DFT results

- CsMgI₃ (P6₃/mmc, No. 194): r²SCAN+rVV10 calculated Eg (direct) 3.75 eV [experimental value: band gap 4.8 eV (CsNiCl3 type, approximate value)]